DFT-r2SCAN gives YCuAuGa2 [P4/nmm, No. 129] an Y 4d orbital occupancy per atom of 2.1, an EF-referenced center of mass of the occupied Y 4d partial DOS of -2.35 eV, a Cu 3d orbital occupancy per atom of 9.7, an EF-referenced center of mass of the occupied Cu 3d partial DOS of -3.65 eV, an Au 5d orbital occupancy per atom of 9.6 and an EF-referenced center of mass of the occupied Au 5d partial DOS of -5.10 eV.
r2SCAN+rVV10 predicts that B3N3H3F3 [R-3c, No. 167] has a B 2p orbital occupancy per atom of 1.1, a barycentre of the filled part of the B 2p band referenced to the valence band edge Ev of -4.71 eV, a N 2p orbital occupancy per atom of 4.3, a barycentre of the filled part of the N 2p band referenced to the valence band edge Ev of -3.95 eV, a H 1s orbital occupancy per atom of 0.4 and a barycentre of the filled part of the H 1s band referenced to the valence band edge Ev of -5.99 eV.